Calculated properties

Crystal; Space group; Method; Unit-cell edge length a [Å]; b-axis lattice constant [Å]; Unit cell dimension c [Å]
NbS8Ta2W; Pmm2; r²SCAN+D3(BJ); 3.287; 12.25; 5.707